Computed values

With DFT (PBEsol), we obtain for LuYSi2O7 in C2, monoclinic (remark: without LO-TO splitting) a highest optical phonon frequency at Γ of 1062 1/cm.
Calculations on InGaAlAs3 in P63mc with DFT (r2SCAN) yield a C13 of 31.23 GPa, a C33 of 147.5 GPa, a C44 of 30.70 GPa, a Poisson's ratio from the Hill-averaged bulk and shear moduli of 0.263, a Vickers hardness predicted by an empirical model of 5.720 GPa and a longitudinal sound velocity vl (polycrystalline) of 4.901 km s⁻¹.